| Compound | Case | Method | Remark | C(attacked)–C(leaving) distance [angstrom] | d(C–Br) between the attacked atom and the Br from the molecule [angstrom] | Distance between the attacking molecule's bromine and the transferring hydrogen [angstrom] | C(leaving)–H(transferred) distance [angstrom] |
|---|---|---|---|---|---|---|---|
| hydrogenated amorphous carbon (a-C:H) with 36% H (modelled as C96H54) | reaction C-C + HBr → C-Br + H-C of one molecule with one C-C bond, at one 1.57 Å bond picked as typical, with the attacked C bonded to 1 H and 3 C, and the leaving C to 4 C at angles of 98°, 104° and 121° to the bond, at the transition state | r2SCAN+rVV10 | the glass is a bond-switching model; the highest of 2 saddles; the product is barely a minimum | 2.66 | 2.38 | 2.62 | 1.09 |